Simulation summary

We ran r²SCAN on a Ga vacancy near the interface of Al2O3 on GaN(0001) (6.1 Å into the GaN from interface 1, the Ga face, (0001), of GaN against Al2O3, at a site bonded to 4 N) (remark: one site in one model; the defect moves or rebonds away from this site; a broken-symmetry spin state; the same calculation in HSE06 missed its lab check) and found that its effective correlation energy U_eff at charge state +2 is -0.41 eV and its effective correlation energy U_eff at charge state +1 is 0.10 eV.